DFT results

[DFT-LDA] triclinic Ca₂CrP₃ (P1̄), (001) in-plane biaxial strain of -2%: near-Fermi-level density of states (DOS, window half-width ≈ 0.4 eV) = 0.452 states/eV per atom
[DFT-LDA] trigonal Pb₃SnHg₂Te₆ (P3m1): near-Fermi-level density of states (DOS, window half-width ≈ 0.4 eV) = 0.364 states/eV per atom
[HSE] Ga3B5N6Sb2 (Pm), on the lattice of Al3B5N6Sb2 (remark: doubtful: a control may not isolate what it is meant to, or may not be quite as described): near-Fermi-level density of states (DOS, window half-width ≈ 0.4 eV) = 0.076 states/eV per atom
[vdW-DF-cx] Sn6Ge5C (P3m1): near-Fermi-level density of states (DOS, window half-width ≈ 0.4 eV) = 0.228 states/eV per atom
[r²SCAN] skutterudite LaRu₄Sb₁₂, uniaxial strain ∥ [001]: +0.75%: near-Fermi-level density of states (DOS, window half-width ≈ 0.4 eV) = 0.507 states/eV per atom, strain-induced change in total energy = 0.765 meV atom⁻¹, tension-positive uniaxial stress = 1.389 GPa
[GGA-PBEsol] tetragonal Pd₃Ni₃GeSi₅ (P4mm), uniaxial strain ∥ [110]: -3.6%: near-Fermi-level density of states (DOS, window half-width ≈ 0.4 eV) = 0.301 states/eV per atom, strain-induced change in total energy = 13.54 meV atom⁻¹, tension-positive uniaxial stress = -9.127 GPa
[GGA-PBEsol] SrMg2Ir4Si4 (I-42m), at 7.5 GPa: near-Fermi-level density of states (DOS, window half-width ≈ 0.4 eV) = 0.373 states/eV per atom
[r²SCAN] trigonal CuGe₂SSe₂ (P3m1): near-Fermi-level density of states (DOS, window half-width ≈ 0.4 eV) = 0.323 states/eV per atom